First-principles data

Formula  System  Theory  Remark  Result
(111) surface of TiN with a full oxygen overlayer where the next nitrogen layer would lie and hydrogen on every third oxygen atom  surface Ti atom (bonded to 3 O, and to 3 F and Mo of the adsorbate; 1.0 Å above the adsorbate-free surface's top heavy atom) beside intact adsorbed MoF6, coverage 1.08 × 10¹⁴ cm⁻²  PBEsol ΔSCF on r²SCAN+rVV10 geometries  its lab check passed, but had no case like this; an idealized termination; may be in another magnetic state; a bond of the surface opens  Ti 2p3/2 relative binding energy (substrate line set to zero) 0.37 eV
clean C54-TiSi2(001)  surface Ti atom (bonded to 8 Si, and to F of the adsorbate; 0.1 Å above the adsorbate-free surface's top heavy atom) beside intact adsorbed WF6, coverage 0.64 × 10¹⁴ cm⁻²  r²SCAN ΔSCF on r²SCAN+rVV10 geometries  its lab check passed, but had no case like this; the thin slab distorts; the surface is metastable, as it has a lower form; at best metastable, as a reacted form is lower  Ti 2p3/2 relative binding energy (substrate line set to zero) 0.94 eV; Ti 2p3/2 core-level shift excluding final-state screening, relative to the same line of the substrate 1.23 eV; final-state (screening) contribution to the Ti 2p3/2 binding energy shift from the substrate line -0.29 eV